Calculated properties

## 2H-SnS2, two-dimensional (2D) nanosheet, 2 ML
PBE+D3(BJ) results
⟨d_NN⟩: 2.584 Å
thickness d from the bottommost to the topmost atom: 8.790 Å
average interlayer spacing: 5.825 Å

## SrCO3 (space group #62), (110)-oriented surface, 8.4 Å thick film
PBE0@PBE results
conduction band minimum below the vacuum level: 1.56 eV

## greenockite (CdS)
DFT-PBEsol results
computed lowest direct band-gap energy E_dir: 1.082 eV
experimental value: band gap 2.5 eV (wurtzite, bulk)

## ordered InTe0.25Se0.5S0.25 (space group #156), point defect Va_{In}^{×} (site 3 of 4), cell size N_atoms = 32
PBE+D3(BJ) results
remark: doubtful: the moment doesn't fit the electron count, so bands are partly filled on this k-mesh
M_tot per cell: 0.585 Bohr magnetons
largest on-site spin moment: 0.040 Bohr magnetons